Simulation summary

With r2SCAN+rVV10, we obtain for the reaction Si-O + HF → Si-F + H-O of one molecule with one Si-O bond in amorphous Si2N2O (at one 1.63 Å bond picked for a low transition state, with the attacked Si bonded to 3 O and 1 N, and the leaving O to 2 Si at an angle of 120° to the bond) (remark: a learned potential made the glass; the attacked bond doesn't fully break) a zero-point correction to ETS, with the free gas and the empty glass as reference of -0.01 eV and a zero-point vibrational energy correction to the reaction energy (isolated molecule and bare glass as reactants) of 0.12 eV.

Calculations on the reaction Si-N + HBr → Si-Br + H-N of one molecule with one Si-N bond in amorphous SiCN:H with a hydrogen content of 39 at.% (simulation cell Si36N22C28H54) (single representative site, d(Si–N) = 1.77 Å, attacked Si coordination: 1 N + 3 C, leaving N coordination: 3 Si, ∠Si–N–Si = 113° and 119° to the breaking bond) with r2SCAN+rVV10 (remark: the glass is a bond-switching model; the highest of 2 saddles; rough, as the saddle's unstable mode wasn't resolved) yield a zero-point correction to ETS, with the free gas and the empty glass as reference of 0.13 eV.

With r2SCAN+rVV10, we obtain for the reaction Hf-O + H2O → Hf-OH + H-O of one molecule with one Hf-O bond in amorphous HfSiO4 (at one 2.1 Å bond picked for a low transition state, with the attacked Hf bonded to 5 O, and the leaving O to 3 Hf at angles of 97° and 108° to the bond) (remark: a learned potential made the glass; the attacked bond doesn't fully break) a zero-point correction to ETS, with the free gas and the empty glass as reference of -0.02 eV and a zero-point vibrational energy correction to the reaction energy (isolated molecule and bare glass as reactants) of 0.08 eV.

With r2SCAN+rVV10, we obtain for the reaction Si-O + CH3OH → Si-OCH3 + H-O of one molecule with one Si-O bond in SiO2 in the amorphous state (single typical site: bond length 1.61 Å, Si under attack with 4 O neighbors, departing O with 2 Si neighbors and a bond angle of 158°) (remark: a learned potential made the glass; rough, as the saddle's unstable mode wasn't resolved) a zero-point correction to ETS, with the free gas and the empty glass as reference of 0.05 eV.